Simulation summary

At the DFT (r2SCAN) level, a Ga atom (neighbours O at 1.82, 1.84, 1.86 and 1.92 Å; nearest metal Ga at 2.82 Å) in amorphous InGaZnO4 (defect-free, quenched sample 3) (remark: not checked against measurements; a learned potential made the glass) shows a Ga 1s XPS binding energy shift (initial-state approximation) referenced to the mean of all Ga sites in the defect-free film of -0.26 eV. According to r²SCAN+rVV10, NH3 adsorbed on α-quartz SiO2(0001) with 9.7 geminal silanols per nm² (coverage 0.70 per nm², intact) has a Bader charge on the adsorbate (net, positive for electron loss) of 0.09 e and a ΔE_vac on adsorption of -0.57 eV.